1. low-k organosilicate glass (SiCOH) with a 2:3 CH3:Si ratio (Si$_{27}$C$_{18}$O$_{45}$H$_{54}$ supercell), one CO molecule, lowest-energy site in one cell, centered 2.99 Å from the nearest atom of the pristine glass, shortest contact C–H 2.83 Å: r2SCAN+rVV10 (remark: not checked against measurements; the glass is a bond-switching model) solution energy (from the free gas, negative if bound) -0.31 eV, zero-point correction to the solution energy 0.03 eV
2. amorphous oxide with a metal composition of In:Ga:Zn = 1:1:2, Zn atom (neighbours O at 1.90 and 1.95 Å; nearest metal Ga at 2.82 Å; 1.78 Å from the defect) at an O vacancy holding one H (charge 0; as H on metal; the missing O was bonded to 1 Ga and 3 Zn; nearest metals Zn at 1.8 Å, Ga at 1.8 Å, Zn at 2.9 Å, Zn at 3.4 Å and Zn at 3.4 Å): LAK on r2SCAN geometries (remark: not checked against measurements; a learned potential made the glass; the isotropic part lacks core polarization; this form is never the stable one in HSE06) isotropic ⁶⁷Zn hyperfine coupling 255 MHz, principal ⁶⁷Zn hyperfine value (smallest in size) 241 MHz, principal ⁶⁷Zn hyperfine value (middle in size) 248 MHz, principal ⁶⁷Zn hyperfine value (largest in size) 274 MHz